Simulation summary

formula, system, theory, remark, segregation energy from a substitutional site in bulk Ru (negative if bound) [eV]
Si at the hcp Ru Σ7 (213̄0)[0001] symmetric tilt GB, "substituting for Ru 2.0 Å from the boundary plane, one solute atom per 0.61 nm²", r²SCAN, this method missed its lab check, -0.50